First-principles data

We ran r2SCAN+rVV10 on a (10-12)-oriented ordered Ge₀.₇₅Si₀.₂₅ surface (P3m1, No. 156) (remark: may be polar) and found that its surface energy is 1.39 J/m².

We ran DFT (r2SCAN) on the (001) surface of CuHg2Ga (I4/mcm) and found that its surface energy is 0.50 J/m².

When a (0 0 1)-oriented ScTi₅N₃ surface (C2/m, No. 12) is calculated with DFT (r2SCAN), the surface energy is 2.04 J/m².

When CaLaAgHgO₄ (P2/c, No. 13) is calculated with DFT (r2SCAN), the density is 6.24 g/cm³, the energy above competing phases is 17 meV/atom and the cohesive energy is 4.73 eV/atom.